Simulation summary

[r²SCAN+rVV10] monoclinic YBiSe3 (P21/m): mean phonon frequency (Y) = 140 cm-1, mean phonon frequency (Bi) = 75 cm-1, mean phonon frequency (Se) = 128 cm-1